First-principles data

Calculations on the etch step (*Si)GeH2F → *SiF + GeH2(g) (GeH2 leaving) on (111) surface of silicon with every outermost atom terminated by a single hydrogen atom (A_cell = 1.15 nm²) with r²SCAN+rVV10 (remark: its k-points omit Γ, so the gap may be too wide) yield a highest occupied level of the slab relative to the vacuum level before reaction of -5.24 eV, a lowest unoccupied level of the slab relative to the vacuum level before reaction of -3.81 eV, a highest occupied energy level of the slab relative to vacuum after the reaction step and removal of any gaseous product of -5.25 eV and a bottom of the slab's unoccupied states relative to vacuum at the end of the step, with any evolved gas removed of -3.83 eV.

Calculations on the etch step (*GeH)(*Si)2SiF + HF(g) → (*Si)2SiF2 + *GeH2 (HF breaking the Si-Ge dimer bond) on H-covered Si0.5Ge0.5(100) surface (2×1, 1 H on each dimer atom) (reacting Si initially bonded to F (1.62 Å), Si (2.35 Å), Si (2.36 Å) and Ge (2.46 Å), breaking the 2.46 Å bond, cell area 1.22 nm²) with r²SCAN+rVV10 (remark: its k-points omit Γ, so the gap may be too wide; one random arrangement of the alloy) yield a highest occupied level of the slab relative to the vacuum level before reaction of -5.23 eV and a lowest unoccupied level of the slab relative to the vacuum level before reaction of -3.62 eV.